Hf2SnS2Se4 [P3m1, trigonal], +1% uniaxial strain along [11-20] | rVV10 | energy relative to the unstrained cell 0.806 meV/atom | uniaxial stress, positive in tension 1.019 GPa
CdPtSn2O6 [Cmmm, orthorhombic], +1.5% uniaxial strain along [001] | PBEsol | calculated band gap 0.00 eV
MgZn5S3Se3 [P3m1, trigonal], +1.2% biaxial strain in the (0001) plane | r2SCAN | static dielectric constant 8.8
Ge3Pb6C [R3m, rhombohedral] | r²SCAN+SOC | density of states within about 0.2 eV of the Fermi level 0.221 states/eV per atom
Zn3Sn [R-3m, rhombohedral] | GAM (remark: doubtful: it relaxed to a cell whose proportions differ from the given one's by over 8%) | calculated band gap 0.00 eV
WNi2 [Immm, orthorhombic], +1% biaxial strain in the (001) plane | SevenNet-0 (machine-learned potential) | lowest optical phonon at the zone centre (negative if imaginary) 135.5 cm⁻¹
monoclinic hafnium molybdate [C2/c, monoclinic], +1% biaxial strain in the (001) plane | DD-r²SCANH+SOC | calculated band gap 5.30 eV
Zn2P [Fm-3m, cubic] | PET-OMat-S (machine-learned potential) | formation energy 0.04 eV per atom